Computed values

YCo3Ir2 (P6/mmm); DFT-PBEsol (remark: doubtful: the cell and its end members may not have kept one structure); energy of mixing from YCo5 and YIr5 in the P6/mmm structure: 12.10 meV/atom